Compound	Case	Method	Remark	d$_{min}$(S_ads-W_surf) [Å]
MeSH adsorbed on W(110), with half a layer of O in threefold hollows (2×1)	coverage 0.88 per nm², intact	rev-vdW-DF2	at best metastable, as a reacted form is lower in r2SCAN+rVV10	2.46